Task: estimate the rMS-RPBEl result for Mg7CdRh4 (space group Imma) (far pair) (remark: doubtful: it includes the strain energy of another functional's geometry).
Answer: pair interaction energy E_int (negative values indicate attraction) 0.015 eV